rev-vdW-DF2 gives γ-CuI an elastic stiffness coefficient c33 of 53.3 GPa, an elastic stiffness coefficient c44 of 20.6 GPa and an elastic stiffness coefficient c66 of 20.6 GPa. When it is measured, the C44 is 18.2 GPa (sphalerite).